DFT results

crystal	space group	functional	remark	magnetic moment [μB per atom]
LiMo2O5(AsO4)	No. 59	r2SCANh	-	0.00
SmSCl	Pmmn	PBE	4f moments left out	0.00